Computed values

With r²SCAN, we obtain for Ga₁₀AlInSb₈As₄ (P1, No. 1) an energy of mixing ΔE_mix (reference states: Ga₅AlSb₄As₂ and Ga₅InSb₄As₂, both in space group Cm) of -0.286 meV per atom.